Calculated properties

| Crystal | Symmetry | Functional | Remark | ε_s |
|---|---|---|---|---|
| Rb₂PdAs₂ | Cmcm | r2SCAN meta-GGA | doubtful | 11.1 |